LuSi2 (I4_1/amd)
functional: GGA-PBEsol
resistivity times mean free path, ρλ (along c): 9.256 10⁻¹⁶ Ω m²

Cd5S2Te3 (Imm2)
functional: r²SCAN
calculated band gap: 0.78 eV

elpasolite Cs2KAlF6 (Fm-3m)
functional: r²SCAN
volume: 17.4 Å³/atom

MgMo2S4 (Fd-3m)
functional: HSE
formation energy: -0.61 eV/atom

Au2MgSiO4 (C2/m)
functional: r²SCAN+D3(BJ)
volume: 11.2 Å³/atom

SnHfSiGeO7 (P1)
functional: HSE03
calculated smallest direct gap: 3.923 eV

RbKCaH4 (I4mm)
functional: GGA-PBEsol
lowest optical phonon at the zone centre (negative if imaginary): 65.35 cm⁻¹
mean electronic relative permittivity: 3.070
long-wavelength refractive index (mean over directions): 1.752
birefringence (extraordinary less ordinary index): -0.014

BaCa2Br6 (P-31m)
functional: GGA-PBEsol
bulk modulus: 21 GPa

Hf2NiAg (Fm-3m)
functional: r²SCAN
density: 12.28 g/cm³
mean distance to the nearest neighbour: 2.843 Å
lattice constant a: 6.567 Å
mean distance from the Hf site to its 8 nearest neighbours: 2.843 Å

K6Cu2IBr3 (C2), in the K6Au2IBr3 lattice
functional: HSE
calculated smallest direct gap: 2.660 eV

Ti2RuZn (P4/mmm), [001] axis strained uniaxially by +2%
functional: MS1
density of states within about 0.2 eV of the Fermi level: 0.391 states/eV per atom
mean Fermi velocity: 3.082 10⁵ m/s
energy relative to the unstrained cell: 1.840 meV/atom
uniaxial stress, positive in tension: 2.153 GPa

YZrSb (P4/nmm)
functional: DFT-LDA
density of states within about 0.2 eV of the Fermi level: 0.958 states/eV per atom

RbLiSe (P-6m2)
functional: WC
mean electron effective mass: 0.26 m_e

ZrRuCoAl (F-43m)
functional: PET-OMat-S (machine-learned potential)
bulk modulus: 178 GPa

CaCd7O8 (P3m1)
functional: r²SCANh+SOC
calculated band gap: 1.33 eV

GaAlNAs (P3m1), P = 3 GPa
functional: TM
volume: 15.9 Å³/atom